Calculated properties

PaUTi in P-3m1 by DFT-r2SCAN -> G-modulus 87 GPa, Young's modulus 207 GPa